DFT results

rev-vdW-DF2 predicts that the dissociation step *SiH3N(CH3)2 → *N(CH3)2 + *SiH3 on the (0001) facet of Ti5Si3 terminated by both Si and Ti (remark: the program warned about an electronic state; it probably has a faster way to split) has a nitrogen-silicon distance in the activated complex (bond being broken) of 3.19 Å, a magnitude of the imaginary frequency at the transition state in the rigid-slab approximation of 89 cm⁻¹, a net Bader charge on the adsorbate in the activated complex of -1.21 e and a ZPE correction to the forward barrier of -0.06 eV.
rev-vdW-DF2 predicts that SiHN(CH3)2* → N(CH3)2* + SiH* on the Mo/Si-terminated tetragonal MoSi2(110) surface has a nitrogen-silicon distance in the activated complex (bond being broken) of 2.63 Å, a magnitude of the imaginary frequency at the transition state in the rigid-slab approximation of 123 cm⁻¹, a net Bader charge on the adsorbate in the activated complex of -0.56 e and a ZPE correction to the forward barrier of -0.07 eV.